First-principles data

GGA-PBEsol gives the barium gold hafnium selenide BaAu2HfSe4 (#23) a conduction-band effective mass of 0.59 m₀.
PET-OMat-S (machine-learned potential) gives the U-Co-Al compound UCoAl (#189) (+0.75% equibiaxial strain in (0001)) a strain energy per atom of 0.754 meV per atom and a mean biaxial stress (tension positive) of 0.965 GPa.